Computed values

We ran RPBE on a (0001) slab of hexagonal Zr₄GaN₃ (P6₃/mmc, #194) (slab: large) and found that its E_ads of OH (RPBE) is -2.238 eV. We ran HSE on Pt2Sc2O7 (Fd-3m) and found that its net magnetic moment μ is 0.00 μB/atom. When 6H hexagonal perovskite Ta₂SrBa₃O₉ is calculated with r²SCAN, the net magnetic moment μ is 0.00 μB/atom. When a (061) slab of orthorhombic CuZrHfSi₄ (Cmcm, #63) is calculated with r²SCAN, the WF is 4.57 eV. When a (310) slab of cubic W₇Ta (Im3̄m, #229) is calculated with r²SCAN, the specific surface energy is 4.01 J/m^2. When CdZnS2 (P-4m2) is calculated with G0W0 with spin-orbit coupling, the calculated bandgap is 2.84 eV. We ran r2SCAN+rVV10 on orthorhombic GaZr₃O (Pnma, #62) and found that its mass density is 7.06 g/cm^3, its signed distance to the hull of all other phases (positive above) is 48 meV per atom, its energy of cohesion is 6.26 eV atom⁻¹ and its density of states at the Fermi level is 0.51 per eV per atom. We ran r²SCAN on orthorhombic W₃Nb₁₃ (Amm2, #38) and found that its ΔHf is -0.01 eV atom⁻¹. When a (101̄1) slab of rhombohedral NaSbTe₂ (R3̄m, #166) is calculated with r2SCAN+rVV10, the specific surface energy is 0.37 J/m^2. When triclinic Sn₁₆Cd₁₅CoAs₂₄P₈ (P1, #1) is calculated with r2SCAN+rVV10, the G-modulus is 27 GPa and the modulus of elasticity is 71 GPa. We ran r²SCAN on tetragonal CoBa₂Si₂O₇ and found that its maximum local magnetic moment is 2.48 μ_B, its volume magnetization μ0M is 0.00 T and its energy advantage of parallel spin alignment over the best alternative arrangement is -6 meV per magnetic atom. When Se in an interstitial position (Seᵢ) in hexagonal Zr₄AlN₃ (P6₃/mmc, #194) is calculated with r²SCAN (remark: with the framework broken), the binding energy of a single interstitial Se atom is -0.48 eV. We ran r2SCAN+rVV10 on a neutral vacant Cd site (Va(Cd)) in tetragonal Zn₂CdMgTe₄ (I4̄, #82) and found that its M_tot(with vacancy) − M_tot(pristine) is 0.00 μ_B. We ran r2SCAN+rVV10 on cubic AlAu₂Sc (Fm3̄m, #225) and found that its mass density is 11.14 g/cm^3, its energy of cohesion is 4.62 eV atom⁻¹ and its density of states at the Fermi level is 0.44 per eV per atom. We ran r2SCAN+rVV10 on ilmenite cadmium metastannate (R3̄, #148) and found that its ΔHf is -1.71 eV atom⁻¹. We ran DFT-LDA on O in an interstitial position (Oᵢ) in cubic Ta₃Zr₃N (Fd3̄m, #227) and found that its binding energy of a single interstitial O atom is 5.47 eV, its relaxation volume of one O interstitial is 2.8 Å3 and its ΔM_tot of the cell on adding one O atom is 0.00 μ_B.